First-principles data

Formula; Space group; Case; Functional; Remark; Result
Ga3AsSb2; #156; neutral gallium-site vacancy (VGa) (next to 4 Sb), 24-atom cell; PBE; doubtful; DOS near EF (about ±0.4 eV) 0.313 states/eV per atom
LaYRe4Si2C2; #38; -; PBE; -; mean separation ⟨d⟩ between lanthanum and its 4 closest neighbors 2.803 Å